Calculated properties

Within DFT (r2SCAN), KVB2O6 (Cm) is found to have a theoretical density of 2.67 g/cc and an energy of cohesion of 6.02 eV per atom.
Within DFT (r2SCAN), Ba<sub>2</sub>UHfO<sub>6</sub> (Fm-3m) is found to have a theoretical density of 8.13 g/cc and an energy of cohesion of 6.80 eV per atom.
Within DFT (PBEsol), Tl<sub>2</sub>HgF<sub>8</sub> (Cm) is found to have a theoretical density of 8.88 g/cc.
Within DFT (r2SCAN), AcTaO<sub>4</sub> (C2/c) is found to have a theoretical density of 8.80 g/cc, an energy relative to competing phases of 25 meV atom⁻¹ and an energy of cohesion of 7.31 eV per atom.